La3SbAs2 (Immm); DFT-PBEsol; formation energy -1.42 eV atom⁻¹